Simulation summary

Calculations on substitutional copper on the gallium site in GaN (defect conc. 1E20/cm³, zero charge, 2 unpaired e⁻, temp. 300 K, relaxation-time approx.) with r2SCAN + T-matrix and Boltzmann transport (remark: this method missed its lab check; leaves out scattering by the defect's spin or reorientation; rough, as its electronic state depends on the k-points) yield a frequency below which phonons contribute 50% of κL of 2.5 THz and a phonon mean free path (MFP) at which cumulative κ reaches 50% of the total of 340 nm.
Calculations on substitutional antimony on the zinc site in rhombohedral GaInZnO4 (R3m) (ordered structure, charge state +2, 1 unpaired electron, free-carrier scattering neglected, defect concentration 1 × 10²⁰ cm⁻³, 300 K, RTA) with HSE06 (partly with r2SCAN force constants) + T-matrix and Boltzmann transport (remark: the same calculation in r2SCAN missed its lab check on dopants that give free carriers; the defect's scattering is probably a little low; leaves out scattering by the defect's spin or reorientation; the real, disordered material conducts heat much less well) yield a frequency below which phonons contribute 50% of κL of 2.2 THz and a phonon mean free path (MFP) at which cumulative κ reaches 50% of the total of 44 nm.
Calculations on substitutional phosphorus on the zinc site in ZnSe (BTE-RTA, T = 300 K, q = +1, n_def = 1e20 cm⁻³, carrier-phonon scattering not included) with PBEsol (partly with r2SCAN force constants) + T-matrix and Boltzmann transport (remark: the same calculation in r2SCAN missed its lab check on dopants that give free carriers; the defect's scattering is probably a little low; from a small supercell, whose images affect the defect strongly) yield a frequency below which phonons contribute 50% of κL of 1.7 THz and a phonon mean free path (MFP) at which cumulative κ reaches 50% of the total of 55 nm.
With PBEsol (partly with r2SCAN force constants) + T-matrix and Boltzmann transport, we obtain for Be on Ga's site in beta-Ga2O3 (C2/m) (tetrahedral Ga site, charge +1, no free-carrier scattering, 1e20 defects/cm³, 300 K, relaxation-time approximation) (remark: the same calculation in r2SCAN missed its lab check on dopants that give free carriers; the defect's scattering is probably a little low) a frequency below which phonons contribute 50% of κL of 2.0 THz and a phonon mean free path (MFP) at which cumulative κ reaches 50% of the total of 65 nm.
With HSE06 (partly with r2SCAN force constants) + T-matrix and Boltzmann transport, we obtain for substitutional tungsten on the germanium site in zinc-blende Ge0.5Si0.5 (F-43m) (ordered model, q = -2, n_def = 1×10²⁰ cm⁻³, T = 300 K, BTE-RTA without phonon-carrier scattering) (remark: the same calculation in r2SCAN missed its lab check on dopants that give free carriers; from a small supercell, whose images affect the defect strongly; the real, disordered material conducts heat much less well) a frequency below which phonons contribute 50% of κL of 1.4 THz and a phonon mean free path (MFP) at which cumulative κ reaches 50% of the total of 570 nm.
With PBEsol (partly with r2SCAN force constants) + T-matrix and Boltzmann transport, we obtain for substitutional rhenium on the carbon site in 4H-SiC (4H polytype, quasi-cubic (k) C site, charge state +1, 2 unpaired electrons, Re relaxed off-site, no free-carrier scattering, 1×10²⁰ cm⁻³, 300 K, RTA) (remark: the same calculation in r2SCAN missed its lab check on dopants that give free carriers; the defect's scattering is probably a little low; leaves out scattering by the defect's spin or reorientation; from a small supercell, whose images affect the defect strongly) a frequency below which phonons contribute 50% of κL of 2.6 THz and a phonon mean free path (MFP) at which cumulative κ reaches 50% of the total of 160 nm.
With PBEsol (partly with r2SCAN force constants) + T-matrix and Boltzmann transport, we obtain for substitutional iridium on the gallium site in GaAs (neutral defects, 1 × 10²⁰ cm⁻³, 300 K, RTA) (remark: the same calculation in r2SCAN missed its lab check; rough, as its electronic state depends on the k-points; the force constants are rough; sensitive to a small gap between the defect's levels) a frequency below which phonons contribute 50% of κL of 2.0 THz and a phonon mean free path (MFP) at which cumulative κ reaches 50% of the total of 48 nm.
Calculations on an interstitial manganese atom in α-Al2O3 (within the relaxation time approximation at 300 K, 1 × 10^20 defects per cm^3, each with charge +3 and 2 unpaired electrons, no scattering by free carriers) with HSE06 (partly with r2SCAN force constants) + T-matrix and Boltzmann transport (remark: the same calculation in r2SCAN missed its lab check on dopants that give free carriers; the defect's scattering is probably a little low; leaves out scattering by the defect's spin or reorientation) yield a frequency below which phonons contribute 50% of κL of 3.9 THz and a phonon mean free path (MFP) at which cumulative κ reaches 50% of the total of 65 nm.